Simulation summary

When TiZrSr₂O₆ (P4mm) is calculated with PBEsol, the average volume per atom is 13 Å^3/atom.